Simulation summary

With r2SCAN+U, we obtain for lead cadmium plutonium oxide (Pb₂CdPuO₆) (space group C2/m, monoclinic) a mean atoms-in-molecules (AIM) basin volume for Pb of 22.2 Å3, a mean atoms-in-molecules (AIM) basin volume for Cd of 14.8 Å3, a mean atoms-in-molecules (AIM) basin volume for Pu of 13.9 Å3 and a mean atoms-in-molecules (AIM) basin volume for O of 13.8 Å3.